According to r2SCAN, TiOI<sub>2</sub> [Cmc2<sub>1</sub>] has a volume per atom of 45 A^3/atom.
At the r2SCAN level, Lu<sub>2</sub>Mg<sub>3</sub>O<sub>6</sub> [C2/c] shows a volume per atom of 12 A^3/atom.